First-principles data

Formula, Symmetry, Functional, Remark, Total magnetic moment per atom [μB/atom]
germanium disulfide, "P4₂/nmc, No. 137", HSEsol, -, 0.0
lithium uranium phosphide Li₃U₃P₄, "I-43d, No. 220", PBE, -, 0.9
La₂Cu₂Cd intermetallic, "P4/mbm, No. 127", PBE, -, 0.0
erbium scandium oxide Er₄Sc₂O₉, "C2/m, No. 12", r²SCAN, 4f moments left out, 0.0
lutetium gallium oxide Lu₃GaO₆, "R3, No. 146", HSE06, -, 0.0
metaboric acid, "Cc, No. 9", r2SCAN+rVV10, -, 0.0
thallium tin iodide Tl₆SnI₁₀, "P-31c, No. 163", r²SCAN, -, 0.0
Tl₂Cd₃(CN₂)₄, "P-3m1, No. 164", r2SCAN+rVV10, -, 0.0
Na3WO3N, Pmn21, r2SCAN+rVV10, -, 0.0
copper titanium telluride Cu₄TiTe₄, "P-42m, No. 111", r²SCAN, -, 0.0
Na₂In₂GeS₆, "I-42d, No. 122", r2SCAN+rVV10, -, 0.0
RhTeI, "P2₁/m, No. 11", r2SCAN+D4, -, 0.0